Simulation summary

Q: What does GGA-PBEsol give for Nb5Mo intermetallic (Cmmm)?
A: The average volume per atom is 17.1 Å3/atom.

Task: estimate the mBEEF result for AgInSiS4 (I-4).
Answer: average volume per atom 23.7 Å3/atom